First-principles data

Q: What does rVV10 give for a neutral Se monovacancy (v_{Se}) (next to 2 Mn and 2 V) in VMn₂Se₃ in Pm (24-atom cell)?
A: The average outward breathing displacement of the defect's nearest neighbours is -0.130 Å and the largest atomic shift in the host crystal is 0.821 Å.

Task: estimate the DFT (r2SCAN) result for an As-on-Si substitution (As_{Si}) in Fe₂GaSi in P4/mmm (1 in 8).
Answer: unit-cell parameter a 2.779 Å, lattice parameter c 5.676 Å, mean dopant-site bond length (CN = 8) 2.366 Å and ΔV/V (per-atom volumes) 0.801 %

Q: What does hybrid DFT (HSE06) give for a neutral Al monovacancy (V_{Al}) (next to 2 As and 2 P) in Ga₂AlP₂As in Pmm2 (24-atom cell)?
A: The computed widest DOS gap near the Fermi level E_F is 1.457 eV and the computed energy gap between occupied and unoccupied states is 0.000 eV.

Task: estimate the DFT (r2SCAN) result for Y₃GeC in Cmcm.
Answer: DOS near E_F (about ±0.4 eV) 0.668 states/eV per atom